Calculated properties

Compound	Space group	System	Theory	Result	expt.
Sr6N2BiP	Fm-3m	-	PET-OMAD-S (machine-learned potential)	shear modulus (VRH average) 43.45 GPa; isotropic Young's modulus in the Voigt–Reuss–Hill (VRH) scheme 97.77 GPa; elastic stiffness c11 112.1 GPa; elastic stiffness c12 9.15 GPa; elastic stiffness c44 38.79 GPa; Poisson's ratio (Hill) 0.125	-
rock-salt scandium nitride	Fm-3m	in the unit cell of HfN	PET-OMAD-S (machine-learned potential)	shear modulus (VRH average) 156.9 GPa; isotropic Young's modulus in the Voigt–Reuss–Hill (VRH) scheme 368.1 GPa; elastic stiffness c11 379.9 GPa; elastic stiffness c12 91.57 GPa; elastic stiffness c44 166.0 GPa; Poisson's ratio (Hill) 0.173	-
Ba3ZrHf2O9	P-3m1	-	MACE-MPA-0 (machine-learned potential)	shear modulus (VRH average) 92.86 GPa; isotropic Young's modulus in the Voigt–Reuss–Hill (VRH) scheme 232.5 GPa; elastic stiffness c11 276.5 GPa; elastic stiffness c12 92.39 GPa; elastic stiffness c13 99.06 GPa; elastic stiffness c33 269.6 GPa	-
TaMnRuAl	F-43m	-	SevenNet-0 (machine-learned potential)	shear modulus (VRH average) 56.94 GPa; isotropic Young's modulus in the Voigt–Reuss–Hill (VRH) scheme 155.8 GPa; elastic stiffness c11 248.4 GPa; elastic stiffness c12 171.9 GPa; elastic stiffness c44 74.34 GPa; Poisson's ratio (Hill) 0.368	-
AuAgZn2	P4/mmm	-	MACE-MPA-0 (machine-learned potential)	shear modulus (VRH average) 18.86 GPa; isotropic Young's modulus in the Voigt–Reuss–Hill (VRH) scheme 53.07 GPa; Poisson's ratio (Hill) 0.407; longitudinal wave velocity of the polycrystalline aggregate 3.272 km s⁻¹; speed of sound (shear waves, polycrystal) 1.295 km s⁻¹; θD from elastic constants 173.1 K	-
CdSe (cadmium selenide)	F-43m	in the unit cell of CdS	GGA-PBEsol	shear modulus (VRH average) 8.25 GPa; isotropic Young's modulus in the Voigt–Reuss–Hill (VRH) scheme 24.05 GPa; elastic stiffness c11 97.50 GPa; elastic stiffness c12 90.57 GPa; elastic stiffness c44 14.56 GPa	CdSe (F-43m): Young's modulus 53 GPa (film, on GaSb (211)B substrate, nanoindentation); unstrained CdSe (P63mc): shear modulus 15.3 GPa
Ta2NbN3	P-6	-	PET-MAD-S 1.6 (machine-learned potential)	shear modulus (VRH average) 167.9 GPa; isotropic Young's modulus in the Voigt–Reuss–Hill (VRH) scheme 417.6 GPa; elastic stiffness c11 475.2 GPa; elastic stiffness c12 214.0 GPa; elastic stiffness c13 115.7 GPa; elastic stiffness c33 597.9 GPa	-
Mn5FeSn2	Amm2	-	SevenNet-0 (machine-learned potential)	shear modulus (VRH average) 44.06 GPa; isotropic Young's modulus in the Voigt–Reuss–Hill (VRH) scheme 109.9 GPa; Poisson's ratio (Hill) 0.247; longitudinal wave velocity of the polycrystalline aggregate 3.950 km s⁻¹; speed of sound (shear waves, polycrystal) 2.290 km s⁻¹; θD from elastic constants 313.7 K	-